{"compound": "TaNb₂W₅", "space_group": "Cmcm, orthorhombic", "method": "PET-MAD-S 1.6 (machine-learned potential)", "transverse sound velocity v_t of the polycrystalline aggregate [km s⁻¹]": 2.278, "elastic Debye temperature θ_D [K]": 296.8}
{"compound": "Li₂CdSiS₂Se₂", "space_group": "Pc, monoclinic", "method": "SevenNet-l3i5 (machine-learned potential)", "transverse sound velocity v_t of the polycrystalline aggregate [km s⁻¹]": 2.095, "elastic Debye temperature θ_D [K]": 246.1}
{"compound": "Ni₈Mg", "space_group": "I4/mmm, tetragonal", "method": "r²SCAN", "transverse sound velocity v_t of the polycrystalline aggregate [km s⁻¹]": 3.314, "elastic Debye temperature θ_D [K]": 493.7}
{"compound": "NaMnAs", "space_group": "P4/nmm, tetragonal", "system": "at p = 4.5 GPa", "method": "r²SCAN", "remark": "doubtful: it relaxed to a cell whose proportions differ from the given one's by over 8%", "transverse sound velocity v_t of the polycrystalline aggregate [km s⁻¹]": 2.508, "elastic Debye temperature θ_D [K]": 310.3}
{"compound": "Pt4Mn3Fe", "space_group": "I4/mmm", "method": "r²SCAN", "remark": "not the ground state", "transverse sound velocity v_t of the polycrystalline aggregate [km s⁻¹]": 2.330, "elastic Debye temperature θ_D [K]": 316.4}
{"compound": "Mn₂N", "space_group": "P3̄1m, trigonal", "method": "r²SCAN", "transverse sound velocity v_t of the polycrystalline aggregate [km s⁻¹]": 4.155, "elastic Debye temperature θ_D [K]": 639.6}
{"compound": "TiPtSi", "space_group": "P6₃mc, hexagonal", "method": "optPBE-vdW", "transverse sound velocity v_t of the polycrystalline aggregate [km s⁻¹]": 2.602, "elastic Debye temperature θ_D [K]": 346.3}
{"compound": "CoNi12Au3", "space_group": "P4/mmm", "system": "on the lattice of CoNi12Cu3", "method": "PBEsol", "transverse sound velocity v_t of the polycrystalline aggregate [km s⁻¹]": 3.027, "elastic Debye temperature θ_D [K]": 461.8}
{"compound": "Cu₃ClI₂", "space_group": "Imm2, orthorhombic", "method": "PBEsol+D3(BJ)", "transverse sound velocity v_t of the polycrystalline aggregate [km s⁻¹]": 1.436, "elastic Debye temperature θ_D [K]": 169.3}
{"compound": "MgAu2CoC", "space_group": "P4/mmm", "method": "PBEsol", "transverse sound velocity v_t of the polycrystalline aggregate [km s⁻¹]": 1.672, "elastic Debye temperature θ_D [K]": 233.7}
{"compound": "Ba2AlGeP", "space_group": "P21/m", "method": "r²SCAN", "transverse sound velocity v_t of the polycrystalline aggregate [km s⁻¹]": 1.933, "elastic Debye temperature θ_D [K]": 200.3}
{"compound": "MgFePd6", "space_group": "Cmmm", "method": "PET-OMat-S (machine-learned potential)", "transverse sound velocity v_t of the polycrystalline aggregate [km s⁻¹]": 2.241, "elastic Debye temperature θ_D [K]": 302.7}
{"compound": "Ti₂Co₃Cu", "space_group": "R3̄m, rhombohedral", "method": "PBEsol", "transverse sound velocity v_t of the polycrystalline aggregate [km s⁻¹]": 3.444, "elastic Debye temperature θ_D [K]": 498.9}
{"compound": "PdSi2", "space_group": "Pnnm", "method": "PBEsol", "transverse sound velocity v_t of the polycrystalline aggregate [km s⁻¹]": 3.071, "elastic Debye temperature θ_D [K]": 410.9}
{"compound": "ScIn₃AlN₅", "space_group": "Imm2, orthorhombic", "method": "HSE06", "transverse sound velocity v_t of the polycrystalline aggregate [km s⁻¹]": 3.306, "elastic Debye temperature θ_D [K]": 456.3}
{"compound": "ZrRhGa", "space_group": "P6₃/mmc, hexagonal", "method": "r²SCAN", "transverse sound velocity v_t of the polycrystalline aggregate [km s⁻¹]": 2.256, "elastic Debye temperature θ_D [K]": 297.1}